Task: estimate the DFT (r2SCAN) result for YTaO4 (Cmc21) (+3% uniaxial strain along [001]).
Answer: maximum distance from Ta to its first-shell neighbors 2.140 Å and average Poisson strain -0.829 %

Task: estimate the DFT (r2SCAN) result for Ta$_{2}$CrFeRu$_{2}$ (C2/m) (+1.5% uniaxial strain along [100]) (remark: doubtful).
Answer: maximum distance from Ta to its first-shell neighbors 3.090 Å and average Poisson strain -0.387 %

Task: estimate the DFT (r2SCAN) result for Ta4VPd (Amm2) (+3% uniaxial strain along [100]).
Answer: maximum distance from Ta to its first-shell neighbors 3.345 Å and average Poisson strain -1.124 %

Q: What does r2SCAN+D3(BJ) give for VSn2TaTe7Se (Pm) (at 4 GPa)?
A: The maximum distance from Ta to its first-shell neighbors is 2.770 Å and the relative volume change is -10.10 %.

Q: What does r2SCAN+D3(BJ) give for 1T'-TaTe2 (C2/m) (-3% biaxial strain in the (100) plane)?
A: The maximum distance from Ta to its first-shell neighbors is 2.901 Å and the strain perpendicular to the (100) plane is 2.980 %.

Task: estimate the hybrid DFT (HSE06) result for SrTaNO$_{2}$ (Pmc2$_{1}$).
Answer: maximum distance from Ta to its first-shell neighbors 2.236 Å

Q: What does DFT (r2SCAN) give for TaMo$_{3}$ (Immm) (-1% uniaxial strain along [001])?
A: The maximum distance from Ta to its first-shell neighbors is 2.773 Å and the average Poisson strain is 0.325 %.

Q: What does r2SCAN+D3(BJ) give for Ta$_{2}$WSnS$_{8}$ (Cm) (at 1 GPa)?
A: The maximum distance from Ta to its first-shell neighbors is 2.493 Å and the relative volume change is -2.287 %.

Q: What does hybrid DFT (HSE06) give for SrTaH$_{7}$ (P2$_{1}$/m) (at 9 GPa)?
A: The maximum distance from Ta to its first-shell neighbors is 1.987 Å and the relative volume change is -13.32 %.

Task: estimate the DFT (r2SCAN) result for TaCu$_{6}$Al$_{5}$ (Cmmm) (+2.4% biaxial strain in the (001) plane).
Answer: maximum distance from Ta to its first-shell neighbors 3.020 Å and strain perpendicular to the (001) plane -4.066 %

Task: estimate the DFT (r2SCAN) result for TaW$_{5}$Mo (Fmm2) (-3% biaxial strain in the (001) plane).
Answer: maximum distance from Ta to its first-shell neighbors 2.834 Å and strain perpendicular to the (001) plane 2.700 %

Task: estimate the DFT (r2SCAN) result for Ta$_{5}$Mn (Cmmm).
Answer: maximum distance from Ta to its first-shell neighbors 3.263 Å

Q: What does DFT (r2SCAN) give for Ta$_{9}$Ir (C2/m) (+2% uniaxial strain along [010])?
A: The maximum distance from Ta to its first-shell neighbors is 3.325 Å and the average Poisson strain is -0.679 %.

Task: estimate the DFT (r2SCAN) result for TaTi$_{3}$C$_{2}$Ge$_{2}$ (Pmm2) (+1.6% uniaxial strain along [001]).
Answer: maximum distance from Ta to its first-shell neighbors 2.230 Å and average Poisson strain -0.311 %

Task: estimate the DFT (r2SCAN) result for SnTaO3 (C2) (+0.8% biaxial strain in the (100) plane).
Answer: maximum distance from Ta to its first-shell neighbors 2.023 Å and strain perpendicular to the (100) plane -0.697 %

Q: What does DFT (r2SCAN) give for Zr$_{2}$CrWTa$_{4}$C$_{8}$ (P$\bar{1}$) (+3% biaxial strain in the (001) plane)?
A: The maximum distance from Ta to its first-shell neighbors is 2.332 Å and the strain perpendicular to the (001) plane is -1.612 %.